Calculated properties

formula & system & functional & remark & WF [eV] & change in surface work function compared with the surface before modification [eV] \\
\hline
F/ZrN(100) with 28.6 F atoms nm⁻² adsorbed on the originally clean surface & cell area 0.84 nm² & rev-vdW-DF2//r²SCAN+rVV10 & a rebuilt layer, which a real surface needn't reach; its electronic state is in doubt; the slab may be too thin & 5.82 & 3.10 \\